Simulation summary

MgBiO3 in R3; r²SCAN; cell volume per atom 12.6 Å³ per atom
Sr3Sc2Cu2O5Se2 in I4/mmm; MACE-MPA-0+D3(BJ) (machine-learned potential); cell volume per atom 15.7 Å³ per atom